Simulation summary

MgY2Ag5 (space group I4/mmm, tetragonal) by PBEsol => lattice constant a 4.920 Å, lattice parameter c 13.30 Å